DFT results

r²SCAN+rVV10 shifted to the HSE06 gap gives K5PdO2I (P4/mmm, no. 123) a refractive index extrapolated to infinite wavelength of 1.89, an electronic dielectric constant of 3.57, a refractive index n (λ = 589 nm) of 2.08, a Δn (long-wavelength limit) of 0.066, a birefringence at a wavelength of 589 nm of 0.249 and a lowest photon energy with direct absorption coefficient α_dir ≥ 1 μm⁻¹ of 1.91 eV.
r²SCAN+U predicts that BiVO(PO4) (P-1, no. 2) has a V spin moment magnitude (with SOC) of 2.24 μ_B.
r²SCAN+rVV10 predicts that Ca2LaZn2Ge2 (R-3m) has a size of the La NMR quadrupolar coupling CQ of 14.8 MHz, a La NQR frequency ν_NQR (highest line) of 3.18 MHz, an EFG Vzz (Zn) of 4.94 ×10²¹ V/m², a quadrupole asymmetry parameter for zinc of 0.00, a size of the Zn NMR quadrupolar coupling CQ of 14.6 MHz and a Zn NQR frequency ν_NQR (highest line) of 4.37 MHz.
r²SCAN+rVV10 gives BiPaTe4 (P2/m, no. 10) an in-plane electron mass of 3.0 mₑ, a me* (DOS) of 6.5 mₑ, an effective density of states for electrons at room temperature of 4.1e+20 cm^-3, a ΔE to next CB of 0.03 eV, a valence-band hole effective mass of 0.77 mₑ and an in-plane hole mass of 0.71 mₑ.
r²SCAN+rVV10 gives C12H12Br2CuN2 (C2/c, no. 15) an energy above hull (E_hull) of 189 meV per atom, a crystal binding energy relative to isolated atoms of 4.84 eV atom⁻¹ and a theoretical density of 2.24 g/cc.
DFT-r2SCAN gives Zr2MnPt (P4/mmm, no. 123) a spectral width of the hyperbolic regime of 0.00 eV and a mean ε2 over 800–2500 nm (interband only, no Drude term) of 48.
DFT-r2SCAN predicts that Ti4Pd2Zn5 (P2/m, no. 10) has an elastic stiffness constant C46 of -4.3 GPa.
DFT-r2SCAN predicts that Y5Co2Pt (I4/mcm, no. 140) has a mean atoms-in-molecules (AIM) charge on Y of 1.37 e, a mean atoms-in-molecules (AIM) charge on Co of -1.91 e and a mean atoms-in-molecules (AIM) charge on Pt of -3.02 e.
DFT-r2SCAN predicts that Y2Pt4Ga3Al (P-4m2) has a 400–700 nm absorption cross section per volume of a sphere in water in the small-particle limit of 25 μm²/μm³ and a 700–1350 nm absorption cross section per volume of a sphere in water in the small-particle limit of 5.1 μm²/μm³.
DFT-r2SCAN gives La3Ge2Cl (Immm, no. 71) a volume per atom of 30 A^3/atom.
DFT-r2SCAN gives TiTaNiPd (P4mm, no. 99) a mean atoms-in-molecules (AIM) basin volume for Ti of 10.3 Å³, a mean atoms-in-molecules (AIM) basin volume for Ta of 17.4 Å³, a mean atoms-in-molecules (AIM) basin volume for Ni of 13.4 Å³ and a mean atoms-in-molecules (AIM) basin volume for Pd of 18.4 Å³.
DFT-r2SCAN gives Pb4TiO6 (Cc, no. 9) an effective mass of holes in a direction inclined at 5° to [101] of 1.5 mₑ, a hole eff. mass (b direction) of 3.4 mₑ and an effective mass of holes in a direction inclined at 17° to [10−1] of 5.3 mₑ.